{"compound": "CaBi2HfO6", "space_group": "P-6m2", "method": "LDA", "V/N [Å³/atom]": 15}